[r²SCAN] TiNb2O3 in P4/mmm: modulus of rigidity (G) = 149 GPa, Young modulus = 372 GPa